Simulation summary

At the DFT-PBEsol level, Ni2NdSi2 (I4/mmm, tetragonal) (remark: 4f moments left out) shows a magnetic moment of 0.00 μB/atom. According to DFT-HSE06, InZn2RbO4 (R-3m, rhombohedral) has a magnetic moment of 0.00 μB/atom.